clean (110) facet of W, reaction Mo(C6H6)2 → C12H11Mo* + H* (by C-H scission) at a full inhibitor layer of acetylacetone (enol) (bound by Hacac → C5H7O2* + ½ H2; 2.7 per nm²), less one molecule per cell,, A = 1.48 nm² per cell; r2SCAN+rVV10 (remark: not checked against measurements; a spectator ligand has slipped on or left its metal; a structure isn't fully relaxed; other bonds change too); transition-state energy referenced to the reactants at infinite separation -1.48 eV; shift of the transition-state energy by the inhibitor, inhibited less uninhibited surface, each at its best site 2.36 eV; reaction energy from the separated reactants to the adsorbed products -2.51 eV
amorphous oxide of In and Zn in the atomic ratio 1:3, Zn atom (bonded to 4 O; 3.71 Å from the defect) at an O vacancy holding one H (charge +1; as H on metal; the missing O was bonded to 4 Zn; nearest metals Zn at 1.7 Å, Zn at 2.0 Å, Zn at 2.4 Å, Zn at 2.6 Å and Zn at 3.4 Å); LAK on r2SCAN geometries (remark: such values missed their lab check; a learned potential made the glass; includes a lasting rearrangement of the glass; the sign means little, as η is near 1); electric quadrupole interaction constant C_Q(⁶⁷Zn) 20.9 MHz
uncovered (111) face of copper, S atom (bonded to H and C, and to Cu of the surface) of intact adsorbed PhSH, adsorbate coverage of 1.14 per nm²; RPBE ΔSCF on r2SCAN+rVV10 geometries (remark: not checked against measurements); core-level S 2p3/2 binding-energy shift (relative to S bonded to H and C in gaseous PhSH, after adding the adsorbate-free surface's work function) -0.80 eV
single Nb adatom on freestanding graphene with a six-atom vacancy where one complete ring is removed; rev-vdW-DF2 on r2SCAN+rVV10 geometries (remark: the same calculation in r2SCAN+rVV10 missed its lab check); maximum binding energy over all sites, relative to the free atom (positive = bound) 10.29 eV; energy at the global minimum site vs. adatom on the pristine sheet -8.82 eV
the reaction Al(CH3)2Cl* → Al(CH3)Cl* + CH3* on Al-terminated θ-CuAl2(001) precovered with 2.2 acac per nm², 1.83 nm² cell, acac: acetylacetonate; harmonic transition-state theory on rev-vdW-DF2 (remark: this method missed its lab check on clean surfaces' barriers; the layer has a lower arrangement that the search missed; the surface itself rearranges; any barrier to entering the layer is left out; may be too fast, as any rise to the separated fragments isn't counted); log10 of the reactive sticking coefficient at 300 °C, neglecting site blocking by the layer -1.2
tetragonal (P42/nmc) HfO2 with Te on 12.5% of the cation sites, stress-free, one quasi-random Hf28Te4O64 cell; r2SCAN meta-GGA (remark: not checked against measurements; the tetragonal cell is distorted, and is tetragonal only on average); shortest pseudocubic lattice parameter 5.105 angstrom; second-longest pseudocubic lattice parameter 5.165 angstrom; longest pseudocubic lattice constant 5.301 angstrom
amorphous Si3N4 with 4.3 NH2 and 4.3 NH per nm², reaction NH2* + OctPO3H2 → C8H18O3P* + NH3 (OctPO3H2 = octylphosphonic acid), 2.33 nm² cell; HSE06-D3(BJ)//r2SCAN+rVV10 (remark: r2SCAN+rVV10 missed its lab check on barriers; its edge-sharing tetrahedra may be unusually reactive; one patch of a glass that a learned potential made; the slab has a lower form); activation barrier relative to the adsorbed state 0.73 eV; transition-state energy referenced to the reactants at infinite separation -1.33 eV
free-standing (110) slab of tetragonal (P42/nmc) Hf₀.₅Zr₀.₅O₂ with 6 cation layers, Miller indices referred to a 3.6 × 3.6 × 5.2 Å cell, alternating Hf and Zr planes, 2 NH₃ adsorbed per 26 Å² cell on each surface; r2SCAN+rVV10 (remark: not checked against measurements; it may have no barrier to the lower form; only metastable); tensile (+) or compressive (−) surface stress along the cell's 5.06 Å axis -1.47 N/m; surface stress component perpendicular to the 5.06 Å axis (positive in tension) -1.63 N/m; magnitude of the surface shear stress along the 5.06 Å cell edge 0.00 N/m
amorphous multicomponent oxide with In, Ga and Zn cations in a mole ratio of 1:2:1, O atom (bonded to 2 In and 1 Ga at 1.89 to 2.18 Å), sample 2, generated by quenching, no defect introduced; LAK on r2SCAN geometries (remark: such values missed their lab check; a learned potential made the glass); ¹⁷O quadrupolar coupling constant C_Q 5.78 MHz
amorphous SiO₂ with 4.1 OH/nm², reaction O-[C4H12NSi]* + Hf(MeCp)2Me2 → O-Hf(MeCp)2Me* + [C4H12NSi]Me (Hf(MeCp)2Me2 = dimethylbis(methylcyclopentadienyl)hafnium) at a full inhibitor layer of bis(dimethylamino)dimethylsilane (bound by SiMe2(NMe2)2 + H* → SiC4H12N* + C2H7N; 2.1 per nm²), less one molecule per cell,, A = 1.45 nm² per cell; rev-vdW-DF2//r2SCAN+rVV10 (remark: not checked against measurements; one patch of a glass that a learned potential made; the reference layer relaxed to a lower form; the slab has a lower form); reaction energy from the separated reactants to the adsorbed products 0.35 eV; reaction energy between isolated reactants and isolated products -0.39 eV
gaseous Si(NMe2)3(hmds), hmds: bis(trimethylsilyl)amido; PBE0-D3(BJ); molecular dipole moment 0.59 D; HOMO energy level -5.97 eV; theoretical HOMO–LUMO gap 5.68 eV; zero-point correction 1262.2 kJ mol⁻¹; standard molar entropy at 298 K 768 J/(mol K); harmonic ν̃ of the most intense IR band 958 cm^-1
cubic Ba in Im3̄m, cubic, crystal structure from r2SCAN; LAK (remark: the structure isn't fully relaxed); ρλ at constant λ 24.9 ×10⁻¹⁶ Ω m²
reduced-density amorphous InGaZnO₄ (ρ = 5.24 g cm⁻³), O atom (bonded to 2 In and 1 Ga; 2.69 Å from the defect) at an O vacancy holding two H (charge 0; as two H on metals; the missing O was bonded to 2 In and 1 Ga; nearest metals Ga at 1.8 Å, In at 2.3 Å, In at 2.4 Å, Ga at 3.2 Å and Ga at 3.4 Å); r2SCAN meta-GGA (remark: such values missed their lab check; a learned potential made the glass); ¹⁷O quadrupolar coupling constant C_Q 3.92 MHz; quadrupolar asymmetry parameter η_Q 0.85
(Mg, Zr)-codoped w-GaN with Mg on 16.7% and Zr on 16.7% of cation sites, (0001) film, ε_xx = ε_yy = +2%, single SQS cell (Ga₃₂Mg₈Zr₈N₄₈), single ferroelectric domain; DFT (PBEsol) (remark: not checked against measurements); C11 248 GPa; C12 109 GPa; C13 100 GPa; C33 190 GPa; C44 79 GPa
aqueous cleavage of the Si-C bond of Si(OH)3-CH2Cl (a cluster model of a low-k film, as made or after a plasma) by OH⁻, 3 added explicit waters, c(etchant) = 1 mol/L, along the associative path; LC-ωPBE-D3(BJ)/SMD//B3LYP-D4 (remark: this method missed its lab check; the change with temperature is unreliable); log10 k (Eyring, per bond, k in s⁻¹, 80 °C, 1 M etchant) -3.7
3C-SiC, Bi-for-Si substitution; r2SCAN meta-GGA; net atomic charge of Bi from Bader analysis, defect charge state +1 1.39 e